formula  system  method  remark  d_min(Mn_ads-Cu_surf) [Å]
bis(N,N'-diisopropylacetamidinato)manganese adsorbed on bare Cu(111)  coverage 0.67 per nm², intact  vdW-DF2  partly dissociated, with a bond stretched by over 18%  2.76